Crystal	Symmetry	Case	Functional	Remark	Result
CH7P7O4	Pc	at 4.5 GPa	LDA	doubtful	reciprocal of the direction-averaged inverse hole effective mass 1.232 m₀
Rb4BeAsP	No. 160	-	PET-OMAD-S (machine-learned potential)	-	lowest optical phonon frequency at Γ (imaginary shown as negative) 36.18 1/cm
La4Au3Zn	Pmm2	-	PBEsol	-	Debye characteristic temperature from elastic data 132.9 K
Y4CGa2	No. 139	-	SevenNet-l3i5 (machine-learned potential)	doubtful: it relaxed to a cell whose proportions differ from the given one's by over 8%; without LO-TO splitting	highest optical phonon frequency at Γ 405 1/cm